Calculated properties

| formula | space group | theory | refractive index na at 589 nm | b-axis refractive index at 589 nm | n (E ∥ c, λ = 589 nm) |
|---|---|---|---|---|---|
| La2AgGaSe5 | Cmc21 | r²SCAN+rVV10 shifted to the HSE06 gap | 3.24 | 3.29 | 3.30 |